Computed values

AuAlSe₂ [No. 84], conduction electrons; HSE06 + spin-orbit coupling; thermoelectric power (TEP) at 900 K with doping of 1e+18 per cubic centimetre: -716 μV/K; thermoelectric power (TEP) at 900 K with doping of 1e+19 per cubic centimetre: -517 μV/K; thermoelectric power (TEP) at 900 K with doping of 1e+20 per cubic centimetre: -322 μV/K; thermoelectric power (TEP) at 900 K with doping of 1e+21 per cubic centimetre: -144 μV/K
Fm-3m PbSe(110) on C2221 BaNb2O6(010); r2SCAN+rVV10 with HSE06 band edges (remark: this method missed its lab check); conduction band discontinuity ΔEc (positive if higher in PbSe): -0.85 eV
cadmium(II) sulfide [No. 160], hole transport; r2SCAN + spin-orbit coupling; max. power factor/τ (T = 300 K): 10 ×10¹⁰ W/(m K² s); max. power factor/τ (T = 600 K): 29 ×10¹⁰ W/(m K² s)
InSe on PbBi2Te4; HSE06 with a spin-orbit shift; calculated Eg(PbBi₂Te₄): 0.449 eV; calculated Eg(InSe): 2.388 eV